Calculated properties

We ran DFT (LDA) on α-quartz silicon(IV) oxide (space group P3221, no. 154) (-1.6% biaxial strain in the (0001) plane) and found that its E_strain is 2.029 meV/atom and its mean in-plane stress (negative in compression) is -1.479 GPa.

When SnSi5 (space group P3m1) (+2.4% biaxial strain in the (0001) plane) is calculated with TPSS, the E_strain is 13.98 meV/atom and the mean in-plane stress (negative in compression) is 4.024 GPa.